Cd4LaLi [Pmma] / PBEsol / volume per atom 22.2 Å^3/atom
YGaI4 [C2/m] / LDA / volume per atom 37.0 Å^3/atom
Sc2Ni3Ge [P63/mmc] / PET-OMat-S (machine-learned potential) / volume per atom 14.3 Å^3/atom
Pb2Sb2O4ICl [Amm2] / HSE06 / volume per atom 21.1 Å^3/atom
γ′-trinickel aluminide / EAM (force field) / volume per atom 12.1 Å^3/atom
PbB2O3F2 [P31m] / rev-vdW-DF2 / volume per atom 10.5 Å^3/atom
BaSrAu2P2 [I-4m2] / HSE06 / volume per atom 24.5 Å^3/atom
In6GaSn2 [C2/m] / r2SCAN / volume per atom 25.8 Å^3/atom